Computed values

PbCdTe2 in P4/mmm by rVV10 → average Fermi velocity 4.570 10⁵ m/s
Ni2OTe in P3m1, No. 156, lattice parameters set to Mn2OTe values by DFT-PBE (remark: doubtful) → average Fermi velocity 1.770 10⁵ m/s, maximum local spin moment 1.090 μB
palladium antimonide (PdSb) in F-43m, No. 216 by DFT-r2SCAN (remark: doubtful) → average Fermi velocity 8.428 10⁵ m/s
AlBNAs in P3m1, No. 156, lattice parameters set to AlBNP values by rev-vdW-DF2 (remark: doubtful) → average Fermi velocity 10.12 10⁵ m/s
TiPt2Pd in P4mm, No. 99 by SCAN → average Fermi velocity 4.903 10⁵ m/s, spin polarisation of the electronic states near the Fermi level 11.88 %, maximum local spin moment 0.550 μB
CuRuRhNi in F-43m, No. 216 by DFT-PBEsol → average Fermi velocity 1.824 10⁵ m/s
In2NSb in P3m1 by DFT-PBE (remark: doubtful) → average Fermi velocity 3.585 10⁵ m/s
SiGe in P6_3/mmc, No. 194 by DFT-PBEsol → average Fermi velocity 11.69 10⁵ m/s, ΔE relative to I-4m2 50.91 meV atom⁻¹